compound & system & method & remark & result \\
\hline
monoclinic hafnium oxide & Cd at the Hf position ($\mathrm{Cd_{Hf}}$), charge 0, atom: O with 1 O at 1.49 Å and 3 Hf at 2.21 to 2.27 Å, 4.5 Å from the defect & HSE06 ΔSCF on r2SCAN geometries & such values missed their lab check & O 1s BE shift referenced to the same crystallographic site in the pristine host 3.21 eV; O 1s core-level binding energy shift relative to the average over O sites in the perfect crystal 2.95 eV \\
SiO$_2$(101) (α-cristobalite, 4.9 single silanols/nm²) & reaction Y-O-H* + LaCp3 → Y-O-La(C5H5)2* + CpH (next cycle's ligand exchange; following O-H* + YCp3 → O-Y(C5H5)2* + CpH and then O-Y(C5H5)2* + H2O → O-Y(C5H5)(OH)* + CpH and then O-Y(C5H5)(OH)* + H2O → O-Y(OH)2* + CpH; the grafted Y is bonded to three O and one OH of the surface), 1.63 nm² surface cell & transition-state theory on RPBE//r2SCAN+rVV10 & r2SCAN+rVV10 missed its lab check on barriers; a surface group had already gained or lost an atom, unlike in the equation; the starting fragment isn't quite the equation's & log10 k for the surface reaction of the adsorbed reactant (k in s⁻¹, 100 °C) 0.4; log10 k for the surface reaction of the adsorbed reactant (k in s⁻¹, 200 °C) 2.9; log10 k for the surface reaction of the adsorbed reactant (k in s⁻¹, 300 °C) 4.5; log10 k for the surface reaction of the adsorbed reactant (k in s⁻¹, 400 °C) 5.7 \\